We ran LC-ωPBE-D3(BJ)/SMD//B3LYP-D4 on the aqueous cleavage of the Sn-O bond of Sn(OH)3-OIn(OH)2(H2O) (a cluster model of an oxide of In, Ga, Zn or Sn, such as IGZO or ITO) by acid hydrolysis with H3O⁺ (3 further explicit waters, etchant at 1 mol/L) (remark: this method missed its lab check; includes the metal's uptake of water; the metal may hold too few waters; forms with a further bridge, which can be much lower, were left out) and found that its free energy of the pre-reaction complex with respect to the isolated reactants at 25 °C is -104.9 kJ mol⁻¹ and its Gibbs free energy change from the separated reactants to the product complex at 25 °C is -72.3 kJ mol⁻¹.
When cleavage of the Si–C bond in SiF3-CH3, a molecular model of low-k organosilicate glass, by aqueous HF + H3O⁺ (with 3 extra water molecules treated explicitly, 1 mol L⁻¹ preassembled etchant, via an associative pathway) is calculated with r2SCAN-D4/SMD//B3LYP-D4 (remark: this method missed its lab check), the free energy of the pre-reaction complex with respect to the isolated reactants at 25 °C is 30.7 kJ mol⁻¹, the G(TS1) − G(separated reactants) for Si–F formation at 25 °C is 50.9 kJ mol⁻¹, the free energy of the adduct intermediate relative to the isolated reactants at 25 °C is 44.1 kJ mol⁻¹, the Gibbs energy of the second transition state relative to the separated reactants (Si-O forms, Si-C breaks and H transfer, 25 °C) is 139.1 kJ/mol and the Gibbs free energy change from the separated reactants to the product complex at 25 °C is -47.0 kJ mol⁻¹.
When the reaction in water in which HO2⁻ retains its O–O bond while cleaving the Mo–O bond of a MoO2(OH)-OMoO2OH cluster used to model MoO3 (pathway with the entering group first bound to the metal, at 1 M etchant with 3 more explicit waters) is calculated with PBE0-D3(BJ)/SMD//B3LYP-D4 (remark: this method missed its lab check; includes the metal's uptake of water; the metal may hold too few waters; forms with a further bridge, which can be much lower, were left out), the free energy of the pre-reaction complex with respect to the isolated reactants at 25 °C is -99.1 kJ mol⁻¹, the relative free energy ΔG of IM1 at 25 °C (bond still intact, new ligand other than water at the metal centre, separated reactants taken as zero) is -81.2 kJ mol⁻¹, the Gibbs energy ΔG of transition state 2 (transfer of hydrogen) relative to the infinitely separated reactants at 25 °C is -69.5 kJ mol⁻¹, the Gibbs free energy of the second intermediate (bond intact, new non-water ligand on the metal) relative to the separated reactants at 25 °C is -117.2 kJ mol⁻¹ and the Gibbs free energy change from the separated reactants to the product complex at 25 °C is -89.9 kJ mol⁻¹.
We ran r2SCAN-D4/SMD//B3LYP-D4 on the aqueous oxidation of the Si-Si bond of SiH(SiH3)2-SiH3 (a cluster model of silicon) by HOCl (3 further explicit waters, etchant at 1 mol/L, one-step oxidation) (remark: this method missed its lab check) and found that its free energy of the pre-reaction complex with respect to the isolated reactants at 25 °C is 30.1 kJ mol⁻¹, its Gibbs energy of the transition state relative to the separated reactants (2 Si-O bonds form, Si-Si breaks and O-Cl breaks, 25 °C) is 67.0 kJ/mol and its Gibbs free energy change from the separated reactants to the product complex at 25 °C is -376.7 kJ mol⁻¹.
We ran PBE0-D3(BJ)/SMD//B3LYP-D4 on the cleavage of the Si–Si bond in the Si cluster model Si(SiH3)(OH)F-SiH3 by aqueous F⁻ (3 additional explicit H₂O, etchant at 1 mol L⁻¹, associative reaction path) (remark: this method missed its lab check) and found that its free energy of the pre-reaction complex with respect to the isolated reactants at 25 °C is 13.6 kJ mol⁻¹, its relative free energy ΔG of the adduct IM1 at 25 °C (separated reactants taken as zero) is 8.4 kJ mol⁻¹, its relative Gibbs energy of TS2 (Si-Si cleavage, 25 °C, separated reactants = 0) is 47.9 kJ mol⁻¹, its Gibbs energy of the 2nd intermediate with respect to the infinitely separated reactants at 25 °C (bond ruptured, new group attached to the centre) is 34.1 kJ mol⁻¹, its relative free energy of TS3 (2 H transfers, 25 °C, isolated reactants = 0) is 43.8 kJ mol⁻¹ and its Gibbs free energy change from the separated reactants to the product complex at 25 °C is -85.7 kJ mol⁻¹.
We ran ωB97M-V/C-PCM//B3LYP-D4 on aqueous-phase Hf–O bond breaking by the HF2⁻ anion in hafnium silicate modeled by the Hf(OH)3-OSi(OH)3 cluster (pathway with the entering group first bound to the metal, at 1 M etchant with 3 more explicit waters) (remark: this method missed its lab check; includes the metal's uptake of water; the metal may hold too few waters; forms with a further bridge, which can be much lower, were left out) and found that its free energy of the pre-reaction complex with respect to the isolated reactants at 25 °C is -78.9 kJ mol⁻¹, its G(TS1) − G(separated reactants) for Hf–F formation at 25 °C is -47.0 kJ mol⁻¹, its relative free energy ΔG of IM1 at 25 °C (bond still intact, new ligand other than water at the metal centre, separated reactants taken as zero) is -129.6 kJ mol⁻¹, its Gibbs free energy of TS2 (Hf–F bond formation) relative to the separated reactants at 25 °C is -61.5 kJ mol⁻¹, its Gibbs free energy of the second intermediate (bond intact, new non-water ligand on the metal) relative to the separated reactants at 25 °C is -155.8 kJ mol⁻¹ and its relative free energy of TS3 (2 H transfers, 25 °C, isolated reactants = 0) is -112.8 kJ mol⁻¹.
We ran ωB97M-V/SMD//B3LYP-D4 on the SiON wet-etch step in which OH⁻ cleaves the Si-N bond of the model cluster Si(OSiH3)(NH2)2-NHSiH3 in water (3 additional explicit H₂O, etchant at 1 mol L⁻¹, associative reaction path) (remark: this method missed its lab check) and found that its free energy of the pre-reaction complex with respect to the isolated reactants at 25 °C is 27.2 kJ mol⁻¹, its G(TS1) − G(separated reactants) for Si–O formation at 25 °C is 55.3 kJ mol⁻¹, its relative free energy ΔG of the adduct IM1 at 25 °C (separated reactants taken as zero) is 14.8 kJ mol⁻¹, its Gibbs energy ΔG of transition state 2 (transfer of hydrogen) relative to the infinitely separated reactants at 25 °C is 52.2 kJ mol⁻¹, its G_rel of intermediate 2 (adduct, 25 °C, reference: reactants at infinite separation) is 52.1 kJ mol⁻¹ and its Gibbs free energy change from the separated reactants to the product complex at 25 °C is -20.7 kJ mol⁻¹.
When Si-F bond cleavage in Si(SiH3)3-F (cluster model of halogen-etched Si) by aqueous OH⁻ (3 additional explicit H₂O, etchant at 1 mol L⁻¹, associative reaction path) is calculated with LC-ωPBE-D3(BJ)/SMD//B3LYP-D4 (remark: this method missed its lab check), the free energy of the pre-reaction complex with respect to the isolated reactants at 25 °C is 23.0 kJ mol⁻¹, the free energy of the adduct intermediate relative to the isolated reactants at 25 °C is -10.4 kJ mol⁻¹, the Gibbs free energy of TS2 (Si–F bond cleavage) relative to the separated reactants at 25 °C is -1.4 kJ mol⁻¹ and the Gibbs free energy change from the separated reactants to the product complex at 25 °C is -35.4 kJ mol⁻¹.